According to DFT-r2SCAN, a (100) slab of YVB<sub>4</sub> (Pbam) (B (out of YVB<sub>2</sub>) termination above B, YVB (out of YVB<sub>2</sub>) and B) has a mean of the two principal surface stresses (tension positive) of 0.3 N/m.